DFT results

Compound & Symmetry & System & Functional & Remark & Result \\
\hline
Ti2AlN & P63/mmc & Mn migration by the interstitial mechanism & DFT (r2SCAN) & not checked against measurements & migration barrier (within the (001) plane) 0.19 eV; solution energy at the highest saddle (against bulk Mn) 2.63 eV \\
CaF$_{2}$ & #225 & diffusion of the Ga$_{\mathrm{Ca}}$-Va$_{\mathrm{Ca}}$ complex, path: the lowest for long-range travel, charge -1 & DFT (PBEsol) & not checked against measurements & migration barrier 1.63 eV \\
Ti & P63/mmc & Ir migration by the interstitial mechanism & DFT (r2SCAN) & not checked against measurements; activation energies built on it missed their lab check & migration barrier (in all three dimensions) 0.39 eV \\
Ta$_{5}$N$_{6}$ & #193 & Ti$_{\mathrm{i}}$ migration & optB86b-vdW on r2SCAN geometries & not checked against measurements; a lower path may be missing; may be a little too low, as the path may rely on the cell's periodic images & migration barrier (within the (001) plane) 4.41 eV; upper bound on the migration barrier (in all three dimensions) 7.81 eV; solution energy at the highest saddle (against bulk Ti) 3.78 eV \\
NbB$_{2}$ & #191 & vacancy-mediated migration of aluminum, occupying the Nb lattice site, associated with a missing Nb atom & optB86b-vdW on r2SCAN geometries & not checked against measurements; activation energies built on it missed their lab check & migration barrier (within the (001) plane) 5.10 eV; upper bound on the migration barrier (in all three dimensions) 8.02 eV; top of the highest hop in which the guest moves (above the lowest guest-vacancy pair) 1.22 eV \\
TaB$_{2}$ & #191 & vacancy-mediated migration of magnesium, occupying the Ta lattice site, associated with a missing Ta atom & RPBE on r2SCAN geometries & not checked against measurements; a structure wasn't relaxed in its final electronic state; activation energies built on it missed their lab check & migration barrier (within the (001) plane) 6.22 eV; upper bound on the migration barrier (in all three dimensions) 8.18 eV; top of the highest hop in which the guest moves (above the lowest guest-vacancy pair) 2.81 eV \\
diffusion of the interstitial C along the Σ7 (321)[-111] symmetric tilt grain boundary in CsCl-type RuAl & - & - & RPBE & not checked against measurements & migration barrier (along [-111]) 1.58 eV; migration barrier (along [1-45]) 2.16 eV; migration barrier in the easiest direction minus the bulk's 0.03 eV; migration barrier in the easiest direction minus the bulk's, plus the segregation energy -1.12 eV \\
IrSi & #62 & Fe$_{\mathrm{i}}$ migration, lattice parameters b < a < c & DFT (r2SCAN) & not checked against measurements & migration barrier (along [010]) 1.84 eV; migration barrier (within the (100) plane) 1.90 eV; migration barrier (in all three dimensions) 2.04 eV; solution energy at the highest saddle (against bulk Fe) 3.31 eV \\
ScAl & Pm-3m & Mo migration by the vacancy mechanism, on Al's site, paired with a vacancy of Al & optB86b-vdW on r2SCAN geometries & not checked against measurements; the whole cell distorts, so it may depend on the cell's size; an upper bound; activation energies built on it missed their lab check & migration barrier (in all three dimensions) 2.76 eV; top of the highest hop in which the guest moves (above the lowest guest-vacancy pair) 2.51 eV \\
RuSi & Pm-3m & Mn migration by the vacancy mechanism, on Ru's site, paired with a vacancy of Ru & optB86b-vdW on r2SCAN geometries & not checked against measurements; an upper bound; sensitive to the numerical settings; activation energies built on it missed their lab check & migration barrier (in all three dimensions) 4.10 eV; top of the highest hop in which the guest moves (above the lowest guest-vacancy pair) 4.10 eV \\
OsAl & #221 & vacancy-mediated migration of vanadium, occupying the Al lattice site, associated with a missing Al atom & RPBE on r2SCAN geometries & not checked against measurements; a lower, disordered structure isn't counted; activation energies built on it missed their lab check & migration barrier (in all three dimensions) 4.34 eV; top of the highest hop in which the guest moves (above the lowest guest-vacancy pair) 4.34 eV \\
Hf & P63/mmc & Cr migration by the vacancy mechanism, on Hf's site, paired with a vacancy of Hf & DFT (r2SCAN) & not checked against measurements & migration barrier (within the (001) plane) 0.85 eV; upper bound on the migration barrier (in all three dimensions) 0.90 eV; top of the highest hop in which the guest moves (above the lowest guest-vacancy pair) 0.85 eV; solute-vacancy binding energy (positive if they attract) 0.03 eV \\